a free-standing (010) film of 8 cation layers cut from polar orthorhombic (Pca21) HfO2, polar axis c, bare / HSE06 on r2SCAN+rVV10 geometries (remark: not checked against measurements) / surface energy (mean of both faces): 1.93 J/m² / energy relative to the bulk monoclinic (P21/c) phase: 468.2 meV per cation / energy of the crystal that it was cut from relative to the bulk monoclinic (P21/c) phase: 72.4 meV per cation / magnitude of the difference between its faces' vacuum levels: 0.00 eV
substrate-free ZrO₂ film with a thickness of 8 cation layers, cut parallel to the (110) plane of the polar Pca21 crystal, c as the polar axis, unpassivated / r2SCAN on r2SCAN+rVV10 geometries (remark: not checked against measurements) / surface energy (mean of both faces): 1.65 J/m² / energy relative to the bulk monoclinic (P21/c) phase: 529.5 meV per cation / energy of the crystal that it was cut from relative to the bulk monoclinic (P21/c) phase: 50.0 meV per cation / magnitude of the difference between its faces' vacuum levels: 0.00 eV
NiAl (nickel monoaluminide) (space group Pm3̄m), (320) surface plane, unreconstructed, vicinal to (110), second most stable step-edge termination (PBEsol, mid-range chemical potentials), lowest-coordinated atom 8-fold Ni, deficit of 0.5 Al atoms per period relative to bulk plus terraces / LDA on rescaled PBEsol geometries (remark: not checked against measurements) / surface energy (chemical potentials midway between the pure elements' limits): 2.40 J/m²
free-standing (100) film of 6 cation layers cut from body-centred tetragonal (P42/mnm) GaN, indexing cell: 5.5 × 5.5 × 3.2 Å, adsorbates: none / r2SCAN on r2SCAN+rVV10 geometries (remark: not checked against measurements) / surface energy (mean of both faces): 1.29 J/m² / energy relative to the bulk wurtzite (P63mc) phase: 347.7 meV per cation / energy of the crystal that it was cut from relative to the bulk wurtzite (P63mc) phase: 112.8 meV per cation / magnitude of the difference between its faces' vacuum levels: 0.00 eV
I41/amd TiO₂ (anatase) as a freestanding (100) slab 8 cation layers thick, after in-plane lattice relaxation, areas referred to the as-cut slab, bare surfaces / LDA on r2SCAN+rVV10 geometries (remark: not checked against measurements) / surface energy (mean of both faces): 0.86 J/m² / magnitude of the difference between its faces' vacuum levels: 0.00 eV
a free-standing (110) film of 3 cation layers cut from polar orthorhombic (Pca21) Hf0.5Zr0.5O2, polar axis c, Hf and Zr in alternate planes, bare / HSE06 on r2SCAN+rVV10 geometries (remark: not checked against measurements; it may have no barrier to the lower form; only metastable) / surface energy (mean of both faces): 1.81 J/m² / energy relative to the bulk monoclinic (P21/c) phase: 1450.5 meV per cation / magnitude of the difference between its faces' vacuum levels: 0.03 eV
a free-standing (11-20) film of 10 cation layers cut from wurtzite (P63mc) ZnO, with 1 × (O replaced by 2 F) on each face per 29 Å² cell / r2SCAN+rVV10 (remark: not checked against measurements) / surface energy (mean of both faces, relative to the crystal and free HF and H2O at 0 K): 0.67 J/m² / energy relative to the bulk wurtzite (P63mc) phase and free HF and H2O at 0 K: 121.1 meV per cation / energy change from the bare film (per O replaced by 2 F, taking up HF and giving off H2O, negative if favorable): -1.240 eV / magnitude of the difference between its faces' vacuum levels: 0.02 eV / change in ionisation energy from the bare film (from the bulk band edge, mean of both faces): 0.30 eV
freestanding (110)-oriented film of rocksalt MgO (Fm-3m, 10 cation layers thick), 2×2 surface unit cell, area 50 Å², H₂O adsorbed on both sides, 5 on each / PBEsol on r2SCAN+rVV10 geometries (remark: the same calculation in r2SCAN+rVV10 missed its lab check) / surface energy (mean of both faces, relative to the crystal and free H2O at 0 K): -0.61 J/m² / energy change from the bare film (per H2O taken up, negative if favorable): -1.839 eV
Ni2Si (space group Pnma), (101) surface, outer planes as cut: Ni/Ni/Ni/Si at depths of 0.0/0.1/0.4/0.7 Å, axes: 5.0 × 3.7 × 7.0 Å / rev-vdW-DF2 (remark: not checked against measurements) / surface energy (at mid-range chemical potentials): 2.65 J/m² / surface energy (Si-poor limit): 2.54 J/m² / surface energy (Si-rich limit): 2.75 J/m²
free-standing α-Ga₂O₃(0001) thin film (corundum, R3̄c, 5 cation layers), indexing cell: 5.0 × 5.0 × 13.4 Å, adsorbates: none / LDA on r2SCAN+rVV10 geometries (remark: not checked against measurements) / surface energy (mean of both faces): 1.30 J/m² / energy relative to the bulk β (C2/m) phase: 343.2 meV per cation / energy of the crystal that it was cut from relative to the bulk β (C2/m) phase: -6.1 meV per cation / magnitude of the difference between its faces' vacuum levels: 0.00 eV
free-standing α-Al₂O₃(112̄0) thin film (corundum, R3̄c, 6 cation layers), O exchanged for NH on both surfaces at 2 per 36 Å² each, indexed to lattice parameters 4.8, 4.8 and 13.0 Å / r2SCAN+rVV10 (remark: not checked against measurements) / surface energy (mean of both faces, relative to the crystal and free NH3 and H2O at 0 K): 3.27 J/m² / energy relative to the bulk α (corundum, R-3c) phase and free NH3 and H2O at 0 K: 603.6 meV per cation / energy change from the bare film (per O replaced by NH, taking up NH3 and giving off H2O, negative if favorable): 0.812 eV
unsupported (101) slab of rutile SnO₂ (space group P42/mnm) containing 6 cation layers, surface loading of 1 HF for every 27 Å² of each face / LDA on r2SCAN+rVV10 geometries (remark: not checked against measurements) / surface energy (mean of both faces, relative to the crystal and free HF at 0 K): 0.39 J/m² / energy relative to the bulk rutile (P42/mnm) phase and free HF at 0 K: 108.9 meV per cation / energy change from the bare film (per HF taken up, negative if favorable): -2.402 eV
CoSi₂ (cobalt disilicide) (space group Fm3̄m), (331) surface plane, outer planes as cut: Co/Si/Si/Co at depths of 0.0/0.3/0.9/1.2 Å / optB88-vdW//rev-vdW-DF2 (remark: not checked against measurements) / surface energy (at mid-range chemical potentials): 2.20 J/m²
Ni₂Al₃ (101̄0) (space group P3̄m1), outer planes as cut: AlNi/Al/AlNi/AlNi at depths of 0.0/1.2/2.3/3.5 Å, axes: 4.0 × 4.0 × 4.9 Å / optB88-vdW//rev-vdW-DF2 (remark: not checked against measurements) / surface energy: 2.19 J/m²
Mo₅Si₃ (pentamolybdenum trisilicide) (space group I4/mcm), (100) surface plane, outer planes as cut: Mo2/Mo2/Si2/Mo2 at depths of 0.0/0.5/1.0/1.9 Å, axes: 9.7 × 9.7 × 4.9 Å / optB88-vdW//rev-vdW-DF2 (remark: not checked against measurements) / surface energy (at mid-range chemical potentials): 3.15 J/m²
CoSi (space group P213), (310) surface, outer planes as cut: Co/Si/Co/Co at depths of 0.0/0.3/0.4/0.5 Å / RPBE//rev-vdW-DF2 (remark: not checked against measurements) / surface energy (at mid-range chemical potentials): 2.22 J/m²
HfSi (hafnium monosilicide) (space group Pnma), (010) surface plane, axes: 6.9 × 3.8 × 5.2 Å / r2SCAN+rVV10//rev-vdW-DF2 (remark: not checked against measurements) / surface energy: 2.20 J/m²
a free-standing (10-10) film of 2 cation layers cut from hexagonal (P-3m1) La2O3, indexed on a 3.9 × 3.9 × 6.1 Å cell, bare / one-shot HSE06 on r2SCAN+rVV10 orbitals and geometries (remark: not checked against measurements; it may have no barrier to the lower form; only metastable) / surface energy (mean of both faces): 1.23 J/m² / energy relative to the bulk hexagonal (P-3m1) phase: 919.4 meV per cation
NbAl3 (space group I4/mmm), (102) surface, axes: 3.8 × 3.8 × 8.6 Å / RPBE//rev-vdW-DF2 (remark: not checked against measurements) / surface energy: 2.08 J/m²
Pd2Si (space group P-62m), (10-10) surface, outer planes as cut: Pd/Si/Pd/Pd at depths of 0.0/0.4/0.7/1.9 Å / RPBE//rev-vdW-DF2 (remark: not checked against measurements) / surface energy: 1.48 J/m²
RuAl (ruthenium monoaluminide) (space group Pm3̄m), (501) surface plane, unreconstructed, vicinal to Al-ended (100), lowest-energy edge termination in PBEsol at midway chemical potentials, whose least coordinated atom is Al with 6 neighbours, with 0.5 more Al atoms per period than the crystal and its terraces would have / LDA on rescaled PBEsol geometries (remark: not checked against measurements) / surface energy (chemical potentials midway between the pure elements' limits): 1.70 J/m²
CuAl (110) (space group C2/m), outer planes as cut: Cu/Cu/Cu/Al at depths of 0.0/0.4/0.8/1.0 Å, axes: 12.1 × 4.1 × 6.9 Å / RPBE//rev-vdW-DF2 (remark: not checked against measurements) / surface energy (at mid-range chemical potentials): 1.53 J/m²
Rh (elemental rhodium) (space group Fm3̄m), (132) surface plane, stepped surface with (111) terraces, unreconstructed / PBEsol (remark: not checked against measurements) / surface energy: 2.94 J/m²
TaSi2 (space group P6422), (0001) surface / r2SCAN+rVV10//rev-vdW-DF2 (remark: not checked against measurements) / surface energy: 2.78 J/m²